ordered Ge1.5Si1.5N4 [C2] | PBE+D3(BJ) | calculated direct gap E_g,dir: 3.117 eV
Sc3In2N5 [I4/mmm] | optB86b-vdW | calculated direct gap E_g,dir: 0.372 eV
Ti3Hf3N8 [Imm2] | PBE | calculated direct gap E_g,dir: 0.978 eV
ZrSiC2 [R3m], uniaxial strain ε = +0.75% along [0001] | HSE06@PBE | calculated direct gap E_g,dir: 1.823 eV
Ga2AlP2As [P3m1], (0001) plane strained biaxially by -3.6% | HSE06@PBE | calculated direct gap E_g,dir: 2.221 eV
ordered HfS0.5Se1.5, two-dimensional crystal | HSEsol | calculated direct gap E_g,dir: 1.396 eV
Cu2PbZrS4 [Pm] | HSEsol | calculated direct gap E_g,dir: 0.908 eV
Ga4AlN5 [I-4m2], -0.75% biaxial strain in the (100) plane | PBEsol | calculated direct gap E_g,dir: 2.157 eV [experiment: Al0.2Ga0.8N (alloy, P63mc): optical gap = 3.88 eV (film, n-type, on sapphire, from transmission cut-off near 320 nm, nominal composition, optical transmission)]